{"compound": "F-adsorbed Si(111) (θ = 5.2 F/nm², clean starting surface: 2×2 with adatoms and rest atoms)", "system": "1.53 nm² cell", "method": "r2SCAN+rVV10", "remark": "a rebuilt layer, which a real surface needn't reach", "number of broken back bonds in the cell": 3}
{"compound": "La2O3(0001) (hexagonal), starting from the bare surface, with 3.3 O per square nanometre exchanged for 2 Br apiece", "system": "1.20 nm² cell", "method": "r2SCAN+rVV10", "remark": "a rebuilt layer, which a real surface needn't reach", "number of broken back bonds in the cell": 22}